Computed values

[r2SCAN] Cu₂PdMg (P4/mmm): Fermi-level density of states = 0.20 per eV per atom
[r2SCAN] Sn₅MgCa₂ (Pbam): Fermi-level density of states = 0.42 per eV per atom
[r2SCAN] In₅RhZr (P4/mmm): Fermi-level density of states = 0.36 per eV per atom
[r2SCAN] BaPt6Si4 (P1): Fermi-level density of states = 0.33 per eV per atom
[r2SCAN] AuTi₂O (Cmcm): Fermi-level density of states = 0.64 per eV per atom
[r2SCAN+rVV10] ZnCa₁₁Sb₉ (Iba2): Fermi-level density of states = 0.21 per eV per atom
[r2SCAN] Cu₅RhY₆ (Cmmm): Fermi-level density of states = 0.65 per eV per atom
[r2SCAN] Ni₆YSi₄ (P6̄m2): Fermi-level density of states = 0.50 per eV per atom
[r2SCAN] Zn₂SrSi₂ (P2₁/m): Fermi-level density of states = 0.14 per eV per atom
[r2SCAN] Al₄IrY (Pmma): Fermi-level density of states = 0.25 per eV per atom
[r2SCAN] TaNi2Cu (I4/mmm): Fermi-level density of states = 0.58 per eV per atom
[r2SCAN] Cu₅Pd₆Ge (Immm): Fermi-level density of states = 0.23 per eV per atom
[r2SCAN] CuRhMg (Imma): Fermi-level density of states = 0.69 per eV per atom
[r2SCAN] Heusler FeCo₂Si: Fermi-level density of states = 0.17 per eV per atom
[r2SCAN] CaMg9Au2 (I41/amd): Fermi-level density of states = 0.45 per eV per atom
[r2SCAN] TiZn15 (P-6m2): Fermi-level density of states = 0.31 per eV per atom
[r2SCAN] GaPtPd (Pnma): Fermi-level density of states = 0.34 per eV per atom
[r2SCAN] Ir₆RhTi (Fm3̄m): Fermi-level density of states = 0.67 per eV per atom
[r2SCAN] CoFe₃ (Cmmm): Fermi-level density of states = 0.38 per eV per atom
[r2SCAN] FeMg₂Sc₂ (I4/mmm): Fermi-level density of states = 0.62 per eV per atom
[r2SCAN] Ga₃Ta₂Sc₄C₃ (C2/c): Fermi-level density of states = 0.35 per eV per atom
[r2SCAN] Ba5Au2Ga (I4/mcm): Fermi-level density of states = 0.81 per eV per atom
[r2SCAN] Ni₃ZrSc₂ (Cmmm): Fermi-level density of states = 0.75 per eV per atom
[r2SCAN] Nb12Al3Sn (Pmmm): Fermi-level density of states = 1.32 per eV per atom
[r2SCAN] Sn₁₂Pd₄La (Im3̄): Fermi-level density of states = 0.47 per eV per atom
[r2SCAN] CaLa3Ru (Pm-3m): Fermi-level density of states = 0.80 per eV per atom
[r2SCAN] Gd2YIrAu2In3 (Amm2): Fermi-level density of states = 0.57 per eV per atom
[r2SCAN] Ga₉Co₃Y₂ (Cmcm): Fermi-level density of states = 0.35 per eV per atom
[r2SCAN] NiPdBi2 (P-3m1): Fermi-level density of states = 0.57 per eV per atom
[r2SCAN+rVV10] Zr₃Te₄ (C2/m): Fermi-level density of states = 0.51 per eV per atom
[r2SCAN+rVV10] Rb2Tl2Te2Se (C2/m): Fermi-level density of states = 0.032 per eV per atom
[r2SCAN] Sn₇Ni₂Ce₃ (Cmmm): Fermi-level density of states = 0.42 per eV per atom